First-principles data

Calculations on an ultrathin sheet of monoclinic ordered Sr₀.₅Ca₀.₅I₂ (space group P2/m) (1 monolayer) with rVV10 yield an ionization energy of 6.80 eV. Calculations on a 3R-AgInO₂(101̄0) slab (3.8-Å-thick slab) with DFT-PBEsol yield a work function of 5.31 eV.